DFT results

formula & symmetry & system & experiment & functional & result \\
\hline
ScAlP & Immm & - & - & r2SCAN+rVV10 & volume 17.9 Å³ per atom \\
Ti5MoSn2 & P-4m2 & - & - & GGA-PBEsol & shear modulus μ 21 GPa; Young's modulus E 60 GPa \\
ZrTe (zirconium monotelluride) & I4$_{1}$md & (102) surface plane & - & r²SCAN & surface energy per unit area 1.18 J/m2 \\
LiF & Fm-3m & - & - & r²SCAN & magnetic moment per atom 0.00 μ_B/atom \\
CuFe$_{2}$O$_{4}$ (cupric ferrite) & Imma & - & CuFe2O4 (phase not stated): formation enthalpy = -966.5 kJ/mol, or -1.431 eV/atom (298 K) & r2SCAN+U & ΔE$_{f}$ -1.39 eV atom⁻¹ \\
Cu2GaAlS4 & I-4 & - & - & HSE & calculated direct gap E$_{g}$^dir 2.61 eV \\
Cu$_{2}$ZnSiSeS$_{3}$ & Cm & (221) surface plane & - & r²SCAN & surface energy per unit area 0.55 J/m2 \\
Ni2FeF7 & P21 & - & - & r2SCAN+U & ΔE$_{f}$ -2.38 eV atom⁻¹ \\